Compound, Space group, Functional, Result, observed
2MC-Sb5O7I, -, r2SCAN meta-GGA, a 6.868 Å; b lattice parameter 12.946 Å; cell length c 13.661 Å; lattice parameter β 121.09 degrees, -
Ni3Sn-type lanthanum trialuminide, -, LAK, a 6.798 Å; cell length c 4.572 Å, "a = 6.667, c = 4.616 Å (hexagonal, precipitate in Ti alloy)"
cubic Ti4CdCu3O12, Im-3, "r2SCAN+D4, with HSE06's ε∞", low-frequency dielectric constant 173.0, -
Mg3Sb2, P-3m1, r2SCAN meta-GGA, E_coh 2.53 eV atom⁻¹, -